Simulation summary

crystal  symmetry  case  theory  remark  result
V5Ta  No. 164  -  r²SCAN+SOC  -  computed VBM–CBM gap 0.00 eV
SnAu2Cd  No. 225  -  vdW-DF-cx  -  computed VBM–CBM gap 0.00 eV
ScGe2NbO8  No. 82  -  PBEsol  -  E_f -2.41 eV/atom
AgSc2C  No. 166  -  r²SCAN  -  volume per atom 17.1 Å³ per atom
Cd3BeSeTe3  No. 160  -  N12  -  computed Eg (direct) 0.600 eV
AgPd2Sc  No. 123  -  PBEsol  -  incompressibility 151 GPa
Cs2CoClF5  I4mm  -  r²SCAN  doubtful: the run may have ended in a false, metastable or unconverged electronic or spin state  mass density 3.913 g cm⁻³; mean nearest-neighbour distance 2.208 Å; cell length a 6.781 Å; unit cell dimension c 8.400 Å; mean F NN distance 1.853 Å; mean Cl NN distance 2.353 Å
cubic ReO3  Pm-3m  at 12 GPa  PBEsol  without LO-TO splitting  highest Γ-point phonon frequency 800 1/cm
Zn7HgS6Te2  No. 156  -  TPSSh  -  computed VBM–CBM gap 0.80 eV
BaSrZnAsSb  Pm  -  HSE06  -  mass density 4.829 g cm⁻³; mean nearest-neighbour distance 2.733 Å; cell length a 7.819 Å; unit-cell parameter b 4.553 Å; unit cell dimension c 9.806 Å; lattice angle β of the conventional cell 106.4 °
SnPb7Se8  No. 123  -  r²SCAN  -  E_f -0.64 eV/atom
KRb4CuO2Se  P4/mmm  -  evGW0@r²SCAN  -  computed Eg (direct) 2.564 eV
Al2Ni3CuTi2  No. 115  -  PBEsol  -  intrinsic resistivity at 300 K 43.2 μΩ·cm
TiP2O6F2  No. 164  -  optB88-vdW  doubtful: it relaxed to a cell whose proportions differ from the given one's by over 8%  lowest q = 0 optical phonon frequency ν_opt (minus sign if imaginary) -64.13 1/cm
AlTaHfC  No. 187  -  MACE-MPA-0 (machine-learned potential)  without LO-TO splitting  highest Γ-point phonon frequency 498 1/cm
trititanium aluminide  No. 139  -  LDA  -  D(E) averaged from about 0.2 eV below to about 0.2 eV above EF 1.034 states/eV per atom; mean Fermi speed 2.254 10⁵ m/s